First-principles data

We ran N12 on ordered BaSe0.25Te0.75 (Cmmm, no. 65) (+1.6% biaxial strain in the (001) plane, other dimensions held) and found that its mean electronic relative permittivity is 5.668 and its long-wavelength refractive index (mean over directions) is 2.381. We ran HSE06 on Ge2Si (P-3m1, no. 164) and found that its theoretical band gap is 1.0 eV.